Calculated properties

DFT (PBE) run on NbW3S7Se (space group P3m1), +2% uniaxial strain along [1-100] finished: density of states N(E) averaged over approximately E_F ± 0.4 eV = 0.190 states/eV per atom
revPBE run on Pb2TiSnO6 (space group Fm-3m) (remark: doubtful) finished: harmonic mean of the directional hole effective masses = 0.832 mₑ
PW91 run on GeSb2Se4, sheet (remark: doubtful: the gap is so narrow that the bands may be crossed or inverted) finished: calculated E_g = 0.03 eV
HSE06 hybrid DFT run on trigonal Ge2BiGaS5 (space group P3m1, No. 156) finished: calculated direct band gap = 0.938 eV
WC run on orthorhombic ordered NbAs0.5P0.5 (space group Imm2, No. 44), (001) plane strained biaxially by -2.25% finished: density of states N(E) averaged over approximately E_F ± 0.2 eV = 0.201 states/eV per atom
DFT (PBEsol) run on LiMg2Pt (space group Fm-3m), +1% biaxial strain in the (001) plane, other dimensions held finished: lowest Γ-point phonon frequency excluding acoustic modes (imaginary reported as negative) = 154.2 1/cm
PET-OMat-S (machine-learned potential) run on hexagonal GdCrGe3 (space group P6_3/mmc, No. 194) finished: shear modulus (VRH average) = 44.56 GPa, E_VRH = 116.2 GPa, stiffness matrix element C11 = 178.2 GPa, stiffness matrix element C12 = 79.61 GPa, stiffness matrix element C13 = 63.20 GPa, stiffness matrix element C33 = 134.9 GPa
HSE06@PBE run on wurtzite magnesium oxide, P = 3 GPa finished: calculated E_g = 5.13 eV [experiment: MgO (rock salt, Fm-3m) at ambient pressure: band gap = 7.7 eV]
DFT-LDA run on trigonal ordered Ga0.5Al0.5N (space group P3m1, No. 156) finished: V/N = 10.7 Å³/atom
DFT (PBE) run on orthorhombic ordered Rb0.5Li0.5TaO3 (space group Pmm2, No. 25) finished: electron band mass = 0.48 mₑ
DFT (PBE) run on HfTi3Si3Ge (space group Pm), +3.6% biaxial strain in the (010) plane finished: longest Ti bond length in the first coordination shell = 2.980 Å, strain perpendicular to the (010) plane = -2.725 %
DFT (PBE) run on cubic Y12Co6In (space group Im-3, No. 204) finished: ΔH_f = -0.25 eV atom⁻¹